DFT results

According to DD-PBE0 on HSE06 geometries, Y on Hf's site next to interstitial H in HfO2 (Pca21) (charge +1, spin 1/2, about C1 symmetry, nucleus: Hf with 7 O at 2.05 to 2.22 Å, 2.15 Å from the atom with the most spin) (remark: the electron may be partly the host's own) has a net spin on the atom (in its Voronoi cell) of -0.018 electrons.